DFT results

Task: estimate the harmonic transition-state theory on optB88-vdW//rev-vdW-DF2 result for MoOI4* → MoI4* + O* on Mo(321) (remark: the same calculation in rev-vdW-DF2 missed its lab check on barriers; only an estimate, as no saddle converged; further bonds break past the saddle).
Answer: log10 of the forward rate coefficient in s⁻¹ at 200 °C 11.3, log10 of the forward rate coefficient in s⁻¹ at 300 °C 11.5, log10 of the forward rate coefficient in s⁻¹ at 400 °C 11.7, log₁₀(k_−1/s⁻¹), reverse step, per site with θ = 1 for each reacting adsorbate, T = 300 °C 9.0 and log10 of the fraction of gas-phase collisions with the surface that lead to reaction at 300 °C 0.0

Q: What does harmonic transition-state theory on r2SCAN+rVV10//rev-vdW-DF2 give for the formation of 2 OH* from H2O* and O* on the Ru(10-11) facet (remark: the same calculation in rev-vdW-DF2 missed its lab check on barriers)?
A: The log10 of the forward rate constant in site⁻¹ s⁻¹ at 200 °C and unit coverages is 8.3, the log10 of the forward rate constant in site⁻¹ s⁻¹ at 300 °C and unit coverages is 8.8, the log10 of the forward rate constant in site⁻¹ s⁻¹ at 400 °C and unit coverages is 9.2 and the log₁₀(k_−1/s⁻¹), reverse step, per site with θ = 1 for each reacting adsorbate, T = 300 °C is 6.5.